{"formula": "cubic CuNi₇", "sg": "Fm-3m, no. 225", "xc": "MACE-MPA-0 (machine-learned potential)", "longitudinal sound speed in the polycrystalline material [km/s]": 5.971, "shear sound speed (polycrystalline) [km/s]": 3.159, "θD from the mean sound velocity [K]": 472.4}